{"formula": "Co migration along the coincidence-lattice interface of Cu(111) with Si-terminated 3C-SiC(111)", "case": "matched at 13:9 surface cells, rotated by 13.9°, SiC strained by -1.4% and -1.4%", "xc": "RPBE", "remark": "the same calculation in r2SCAN missed its lab check; an idealized interface", "Em of the Co–vacancy complex on Cu sites, ∥ [-101] [eV]": 0.94, "Em of the Co–vacancy complex on Cu sites, ∥ [1-21] [eV]": 0.94, "migration energy of the Co interstitial or interstitialcy along [-101] [eV]": 1.33, "migration energy of the Co interstitial or interstitialcy along [1-21] [eV]": 1.33}
{"formula": "cobalt", "sg": "P63/mmc", "case": "(3-1-20) facet, unreconstructed, terrace ending in a close pair of planes, vicinal to (10-10), lowest-energy edge termination in PBEsol, whose least coordinated atom is Co with 7 neighbours", "xc": "RPBE on rescaled PBEsol geometries", "remark": "not checked against measurements", "E_vac − EF [eV]": 4.28, "experiment": "Co (phase not stated): work function = 5 eV (typical literature value)"}
{"formula": "wurtzite gallium nitride", "sg": "P63mc", "case": "complex formed by substitutional Be on the Ga site and substitutional Fe on the Ga site (BeGa–FeGa), charge 0, spin 3, about C1 symmetry", "xc": "HSE06", "remark": "a state with opposed spins is lower; not HSE06's ground state", "summed spin population Σρ(Be) [electrons]": 0.02, "summed spin population Σρ(Fe) [electrons]": 4.14, "summed spin population Σρ(Ga) [electrons]": 0.09, "summed spin population Σρ(N) [electrons]": 1.75}
{"formula": "N2 adsorbed on the Ru(0001) surface precovered with 5.9 × 10^14 Cl atoms/cm²", "case": "1.02 nm² cell", "xc": "r2SCAN+rVV10//rev-vdW-DF2", "remark": "the same calculation in rev-vdW-DF2 missed its lab check on clean surfaces", "ΔE_ads (negative for stable adsorption) [eV]": -0.85, "adsorption energy penalty vs. the clean surface (positive = weaker binding) [eV]": -0.01}
{"formula": "bare (110) face of GaAs", "case": "Al atom (bonded to 3 C, and to As of the surface) of intact adsorbed AlEt3, coverage 0.74 per nm²", "xc": "r2SCAN ΔSCF on r2SCAN+rVV10 geometries", "remark": "its lab check passed, but had no case like this; partly dissociated, with a bond stretched by over 18%; its calibration, in a metal, may not carry over", "Al 2p3/2 binding energy (referenced to the vacuum level of the adsorbate-free surface, calibrated to one measured line) [eV]": 78.11}
{"formula": "amorphous Ga-Zn oxide (Ga:Zn = 1:5)", "case": "O atom (bonded to 4 Zn; 2.92 Å from the defect) at an O vacancy (charge +2; the missing O was bonded to 1 Ga and 2 Zn; nearest metals Zn at 2.2 Å, Zn at 2.3 Å, Ga at 2.7 Å, Ga at 3.1 Å and Zn at 3.3 Å)", "xc": "r2SCAN", "remark": "not checked against measurements; a learned potential made the glass; includes a lasting rearrangement of the glass; without the cell's charged background, about 0.2 eV higher per unit of positive charge; with the core hole its sign may differ", "initial-state contribution to the O 1s binding energy shift from the average over O atoms in the defect-free film [eV]": 0.04, "O 1s BE shift (initial state only, same atom, defective minus pristine) [eV]": 0.15}
{"formula": "zinc-blende aluminum phosphide", "case": "substitutional Au on the Al site (AuAl), in the growth that favours it most, with chemical potentials relative to the elements of -0.12 eV for Au and -1.29 eV for Al", "xc": "r2SCAN with HSE06 band edges", "remark": "the defect may not keep this charge in a larger cell; not checked against measurements", "formation energy (charge +2, Fermi level at VBM) [eV]": 2.21}
{"formula": "tantalum nitride", "sg": "P-62m", "case": "vacancy-assisted Au migration, on Ta's site, paired with a vacancy of Ta", "xc": "optB86b-vdW on r2SCAN geometries", "remark": "the same calculation in r2SCAN missed its lab check; may not be converged with the cell's size", "activation energy for diffusion with a frozen-in vacancy concentration [eV]": 3.70}